## CdZnSiO4 (space group P2/m)
SevenNet-0+D3(BJ) (machine-learned potential) results
bulk modulus: 177 GPa

## MnScCsBr₆ (space group P312)
MACE-MPA-0 (machine-learned potential) results
bulk modulus: 15 GPa

## Nb4CoAg2 (space group Cmmm)
PET-OMat-S (machine-learned potential) results
bulk modulus: 154 GPa

## Zn₃CuPt (space group C2/c)
PBEsol results
bulk modulus: 153 GPa

## MnAg7AuCu2 (space group Cm)
MACE-MPA-0 (machine-learned potential) results
bulk modulus: 93 GPa

## SnCs₂Cl₄I₂ (space group I4/mmm)
PET-OMAD-S (machine-learned potential) results
bulk modulus: 10 GPa

## ordered ZrTe₀.₅Se₁.₅ (space group Cm)
MACE-MPA-0 (machine-learned potential) results
bulk modulus: 63 GPa

## Cu₂NiSc₃ (space group Cmmm)
MACE-MPA-0 (machine-learned potential) results
bulk modulus: 91 GPa